DFT results

crystal	case	theory	remark	quadrupole coupling C_Q of ¹⁷O [MHz]
amorphous In-Ga oxide (In:Ga = 3:1)	O atom (bonded to 2 In and 1 Ga at 1.79 to 2.12 Å), defect-free, quenched sample 2	HSE06 on r2SCAN geometries	such values missed their lab check; a learned potential made the glass	4.79
amorphous InGaZnO4 (cooled at 270 K/ps)	O atom (bonded to 3 In; 3.48 Å from the defect) at an O vacancy (charge +2; the missing O was bonded to 3 In and 1 Ga; nearest metals In at 2.0 Å, In at 2.2 Å, Ga at 2.8 Å, In at 2.8 Å and In at 3.5 Å)	LAK on r2SCAN geometries	such values missed their lab check; a learned potential made the glass; the structure isn't a minimum in HSE06; includes a lasting rearrangement of the glass	3.53